Simulation summary

[DFT (PBE)] RbCuAlN2 in P-4m2, tetragonal, +1% biaxial strain in the (001) plane, other dimensions held: mean distance to the nearest neighbour = 2.210 Å, shortest distance from Cu to its first shell of neighbours = 1.990 Å, longest distance from Cu to its first shell of neighbours = 1.990 Å
[DFT (PBEsol)] HfZr2TiO8 in I-42m, tetragonal, +0.5% uniaxial strain along [110]: volume = 10.8 Å³ per atom
[DFT (PBEsol)] Ba2OsGaO6 in Fm-3m, cubic (remark: not the ground state): shear modulus (Hill average) = 87.07 GPa, Young's modulus (Hill average) = 223.1 GPa, elastic constant C11 = 258.6 GPa, elastic constant C12 = 125.9 GPa, elastic constant C44 = 104.5 GPa, largest spin moment on one atom = 1.227 μB
[SevenNet-0 (machine-learned potential)] CoFe2O4 in Fd-3m, cubic: volume = 11.2 Å³ per atom
[r2SCAN meta-GGA] NiAs-type PtBi in P63/mmc, at 4.5 GPa: density of states within about 0.2 eV of the Fermi level = 0.421 states/eV per atom, mean Fermi velocity = 9.562 10⁵ m/s
[DFT (PBEsol)] Ag2NiGeO4 in Pmm2, orthorhombic, +1% biaxial strain in the (001) plane: net moment = 0.08 μB per atom
[DFT-LDA] chalcopyrite MgSiN2 in I-42d, at 2.5 GPa: volume = 10.3 Å³ per atom
[DFT (PBE)] Al2ScInN4 in R3m, rhombohedral: mean electron mass = 0.57 electron masses
[DFT (PBE)] GaAlN2 in P3m1, trigonal, -3% biaxial strain in the (0001) plane: strain normal to the (0001) plane = 1.440 %
[AM05] Ge3SiO8 in Cmmm, orthorhombic, +1% biaxial strain in the (100) plane: hole mass (harmonic mean over directions) = 1.339 m_e
[GW (G0W0@PBE)] cubic CsPbBr3: calculated band gap = 2.73 eV
[DFT (PBE)] Sc3TaO7 in C2221, orthorhombic, +2% biaxial strain in the (001) plane: volume = 12.3 Å³ per atom
[DFT (PBE)] Sn11Si in Cm, monoclinic: density = 5.234 g/cm³, mean distance to the nearest neighbour = 2.797 Å, lattice constant a = 24.05 Å, lattice constant b = 4.646 Å, lattice constant c = 8.028 Å, β of the conventional cell = 109.3 °
[non-SCC DFTB (tight binding)] SiO2 in P6422, hexagonal, +3% biaxial strain in the (0001) plane: energy relative to the unstrained cell = 10.02 meV/atom, mean in-plane stress, positive in tension = 4.130 GPa
[DFT (PBEsol)] Al2PSb in P3m1, trigonal, -1.5% uniaxial strain along [11-20]: energy relative to the unstrained cell = 1.691 meV/atom, uniaxial stress, positive in tension = -1.484 GPa
[revPBE] Ba2ZrNbO6 in P4/mmm, tetragonal, -3% uniaxial strain along [001]: volume = 14.6 Å³ per atom
[r2SCAN meta-GGA] 3C-SiC in F-43m, cubic: mean electronic relative permittivity = 6.518, long-wavelength refractive index (mean over directions) = 2.553, birefringence (extraordinary less ordinary index) = 0.000 [expt.: electronic permittivity 6.52 (3C, 300 K), refractive index 2.65 (cubic, at 589 nm); SiC (phase not stated): size of the birefringence 0.043 (visible)]
[DFT (PBE)] CaNi4C in P6/mmm: energy of formation = -0.13 eV per atom
[DFT (PBEsol)] GaPO4 in I-4, tetragonal: bulk modulus = 24 GPa
[DFT (PBEsol)] LiSnSb in Cmc21, orthorhombic, on the lattice of LiZnSb: density of states within about 0.2 eV of the Fermi level = 0.296 states/eV per atom
[DFT (PBE)] In2GeHfO7 in Cm, monoclinic (remark: doubtful: it includes the strain energy of another functional's geometry): energy of formation = -2.03 eV per atom
[r2SCAN meta-GGA] NiV2 in Fm-3m, cubic: energy of formation = 0.49 eV per atom
[DFT-LDA] K2NaAs in P63/mmc, hexagonal: energy of formation = -0.43 eV per atom
[MACE-MPA-0 (machine-learned potential)] rhombohedral Ba2BiSbO6, -0.8% biaxial strain in the (10-10) plane: energy relative to the unstrained cell = 1.092 meV/atom, mean in-plane stress, positive in tension = -1.353 GPa